Simulation summary

crystal, space group, system, theory, remark, result
CaGaTbTe4, No. 62, -, HSE06, 4f levels left out, theoretical direct band gap 1.67 eV; theoretical fundamental gap including spin–orbit effects 1.40 eV
LuMg2InO2(PO4)2, P21/c, -, r²SCAN+rVV10, -, theoretical density 4.79 g/cc; cohesive energy of the solid 5.72 eV/atom
Hf3S, No. 63, -, r²SCAN, -, magnetization M 0.0 μB per atom
La2O5Zr, No. 62, -, HSE06, -, E_f -3.6 eV/atom
scandium molybdate, No. 60, -, "an optimally tuned hybrid (PBE-based, with a spin-orbit correction)", -, theoretical optimally tuned hybrid-functional separation between the lowest direct gap and the fundamental gap 0.10 eV
Al2Cu2O5Se2Sr3, No. 139, -, r²SCAN, -, E_f -2.4 eV/atom
BaC4K3N5O3, No. 1, -, r²SCAN, -, mean atomic volume 16 Å^3/atom
AlGa2Mn3, No. 65, (131) surface, "BEEF-vdW, on RPBE's structures", -, energy of adsorption E_ad of hydrogen at the BEEF-vdW level -0.35 eV; energy of adsorption E_ad of sulfur at the BEEF-vdW level -1.84 eV; BEEF-vdW adsorption energy difference (H minus S) 1.49 eV